Calculations on oxygen at the (001) twist boundary (Σ5) of fcc copper (interstitial impurity, 1.56 impurity atoms per nm²) with LAK + Landauer transport (remark: the same calculation in r2SCAN missed its lab check on pure metals' clean boundaries; may not be converged) yield a specific resistance added to the clean boundary's of 0.136 fΩ m², a specific resistance of 0.292 fΩ m², a mean electron reflection probability of 24.4 % and a Landauer conductance per area of 0.8347 ×10¹⁵ S/m². Calculations on C at the Σ3(110) twist GB in bcc Mo (interstitial impurity, 2.37 impurity atoms per nm²) with r²SCAN + Landauer transport (remark: this method missed its lab check on pure metals' clean boundaries; may not be converged) yield a specific resistance added to the clean boundary's of 0.111 fΩ m², a specific resistance of 0.871 fΩ m², a mean electron reflection probability of 50.2 % and a Landauer conductance per area of 0.5762 ×10¹⁵ S/m². Calculations on Cl substituting for Al at the Σ7 (321)[-111] symmetric tilt grain boundary in CsCl-type RuAl (3.0 solute atoms per nm²) with LAK + Landauer transport (remark: the same calculation in r2SCAN missed its lab check on pure metals' clean boundaries; the solute changed the boundary's structure; may not be converged) yield a specific resistance added to the clean boundary's of 0.64 fΩ m², a specific resistance of 1.81 fΩ m², a mean electron reflection probability of 71.2 % and a Landauer conductance per area of 0.3925 ×10¹⁵ S/m². Calculations on interstitial O at the (011) twin boundary in C54 TiSi2 (0.88 solute atoms per nm², with a the shortest axis and c the longest) with LAK + Landauer transport (remark: the same calculation in r2SCAN missed its lab check on pure metals' clean boundaries; may not be converged) yield a specific resistance added to the clean boundary's of 0.217 fΩ m², a specific resistance of 1.03 fΩ m², a mean electron reflection probability of 38.7 % and a Landauer conductance per area of 0.3771 ×10¹⁵ S/m². Calculations on O interstitial at the asymmetric 70° (10 6̄ 4̄ 1)/(8 6̄ 2̄ 9̄) grain boundary in hcp Ru (MLFF-screened site, rank 85 out of 137 counting from the most stable, areal solute concentration 0.99 atoms/nm²) with r²SCAN + Landauer transport (remark: this method missed its lab check on pure metals' clean boundaries) yield a specific resistance added to the clean boundary's of 0.040 fΩ m², a specific resistance of 0.800 fΩ m², a mean electron reflection probability (incident from the (10 -6 -4 1) grain) of 53.0 %, a mean electron reflection probability (incident from the (8 -6 -2 -9) grain) of 58.6 % and a Landauer conductance per area of 0.6976 ×10¹⁵ S/m². With r²SCAN + Landauer transport, we obtain for C at the asymmetric 35.4° grain boundary (1 -4 1)/(-11 -4 5) (Σ27) in L12 Al3Sc (lowest configuration found in the search, areal density 1.88 solute atoms/nm²) (remark: this method missed its lab check on pure metals' clean boundaries) a specific resistance added to the clean boundary's of 0.193 fΩ m², a specific resistance of 1.96 fΩ m², a mean electron reflection probability (incident from the (1 -4 1) grain) of 53.3 %, a mean electron reflection probability (incident from the (-11 -4 5) grain) of 52.3 % and a Landauer conductance per area of 0.2695 ×10¹⁵ S/m². With LAK + Landauer transport, we obtain for fluorine at the Σ3 (111) coherent twin boundary with a [11̄0] tilt axis in fcc rhodium (taking the place of rhodium atoms, 3.2 solute atoms per square nanometre) (remark: the same calculation in r2SCAN missed its lab check on pure metals' clean boundaries; may not be converged) a specific resistance added to the clean boundary's of 0.225 fΩ m², a specific resistance of 0.292 fΩ m², a mean electron reflection probability of 39.5 % and a Landauer conductance per area of 1.352 ×10¹⁵ S/m². Calculations on NiAl (CsCl structure) Σ3 (111)[11̄0] STGB containing interstitial N (solute coverage 3.52 atoms/nm²) with PBEsol + Landauer transport (remark: the same calculation in r2SCAN missed its lab check on pure metals' clean boundaries; may not be converged) yield a specific resistance added to the clean boundary's of 0.121 fΩ m², a specific resistance of 0.800 fΩ m², a mean electron reflection probability of 46.4 % and a Landauer conductance per area of 0.5802 ×10¹⁵ S/m².